## rhombohedral Co2NiCu2 intermetallic (space group R3m, #160), -1.5% biaxial strain in the (0001) plane
EAM (force field) results
strain energy: 5.478 meV/atom
avg. in-plane stress (+ = tension): -5.360 GPa